1. α-cristobalite SiO$_{2}$(101) slab with single (Q3) silanols at a coverage of 4.9 nm⁻², surface O atom (bonded to H and Si, and to La of the adsorbate; donating an H bond to O; 0.4 Å below the adsorbate-free surface's top heavy atom) beside the adsorbed product of the step La-O-H* + HfCl4 → La-O-HfCl3* + HCl (earlier: LaCp3 binds at O-H and loses Cp as CpH, then H2O replaces the grafted group's Cp with OH, releasing CpH (twice)), coverage = 0.61/nm2: HSE06 ΔSCF on r2SCAN+rVV10 geometries (remark: its lab check passed, but had no case like this; the product may have lower forms) binding energy E$_{b}$ of the oxygen 1s level with respect to the vacuum level of the surface without adsorbates (calibrated to one measured line) 538.00 eV, binding energy offset of the oxygen 1s photoemission peak from the substrate's own peak 0.05 eV